First-principles data

With DFT (PBE), we obtain for Br₆CaLaNa in P312, #149 a formation energy of -2.00 eV per atom.
Calculations on AlSb in F-43m with DFT (PBEsol) yield a formation energy of -0.11 eV per atom. In experiments on AlSb (F-43m), the formation enthalpy is -12.44 kcal/mol, or -0.2697 eV/atom (sphalerite, 298 K, extrapolated from 800 K with constant ΔCp, solid-electrolyte emf).